DFT results

- SmRbSe$_2$ (R$\bar{3}$m), (11$\bar{2}$0) surface plane, 4.3 Å film: r2SCAN+SOC EA 4.43 eV
- ZnHg$_2$Te$_3$ (I$\bar{4}$m2), (100) surface plane, 6.7 Å film: DFT-PBEsol EA 4.00 eV
- Al$_2$BaS$_4$ (P4/nbm), (100) surface plane, 3.8 Å film: rev-vdW-DF2 EA 3.23 eV
- Al$_2$InSb$_3$ (Imm2), (010) surface plane, 13.3 Å film: DFT (LDA) EA 4.10 eV
- Ga$_6$In$_2$Se$_7$S, Te on the Se site (site 1 of 7) in a sheet, 1 in 14: DFT-PBEsol EA 3.99 eV
- MgHgS2, (010) film, about 9 Å thick (on the ordered crystal's own axes): DFT-r2SCAN EA 4.27 eV
- LiNaTe (Pnma), (001) surface plane, 8.3 Å film: vdW-DF2 EA 1.86 eV
- Pb$_2$CaBr$_6$, sheet: DFT-r2SCAN EA 3.70 eV
- WHfBaN$_4$ (P2$_1$/m), (110) surface plane, 7.9 Å film: DFT-HSE06 EA 1.47 eV
- Rb$_2$HOBr (P2$_1$/m), (010) surface plane, 8.8 Å film: DFT-r2SCAN EA 1.05 eV
- MoCs$_2$OBr$_5$ (I4mm), (100) surface plane, 15.0 Å film: DFT-HSE06 EA 4.28 eV
- Al$_2$GaAs$_3$ (P3m1), (11$\bar{2}$0) surface plane, 4.0 Å film: HSE06@PBE EA 3.38 eV
- Li3UO4 (I4/mmm), (100) surface, 4.4 Å film: TASK EA 1.22 eV
- LaAt$_3$, Br on the At site (2-fold site) in a sheet, 1 in 24: DFT-HSE06 EA 3.39 eV
- NbMoVS$_6$, neutral vacancy on the S sublattice (next to 1 Mo and 2 Nb) in a sheet, 27-atom cell: DFT-r2SCAN (remark: doubtful) EA 6.02 eV
- KHI2 (I4/mcm), (100) surface, 3.9 Å film: vdW-DF3-opt1 EA 2.48 eV
- ScAsS (P4/nmm), (100) surface plane, 10.9 Å film: HISS EA 4.23 eV
- CdFrI$_3$ (C2/m), (110) surface plane, 17.4 Å film: HISS+SOC EA 2.77 eV
- ZnSr$_2$PAs (Cmc2$_1$), (110) surface plane, 4.1 Å film: DFT-r2SCAN EA 1.82 eV
- HfTe, (11-20) film, about 7 Å thick, with Se for the outermost Te: DFT-PBEsol EA 3.62 eV
- In$_4$NP$_2$As (Cm), (010) surface plane, 4.0 Å film: DFT-HSE06 EA 3.46 eV
- ZnTe (R-3m), sheet, 1 layer: HSE06+D3 EA 3.72 eV [measured: ZnTe (F-43m): electron affinity 3.5 eV (300 K)]
- CoPTe (Pmn21), (100) surface, 7.2 Å film: DFT-HSE06 (remark: doubtful) EA 4.57 eV
- Cu$_2$Ba$_2$O$_3$, (100) film, about 13 Å thick (on the ordered crystal's own axes): DFT-PBEsol EA 1.72 eV